- MgO (Fm-3m), F on O's site next to N on O's site, in its lowest form at each charge: hybrid DFT (HSE06) (remark: the pair may not be bound; not checked against measurements) relaxation volume in charge state +2 with the Fermi level at the valence band maximum 7.8 Å^3, relaxation volume at charge +2, Fermi level at the bottom of the conduction band 28.5 Å^3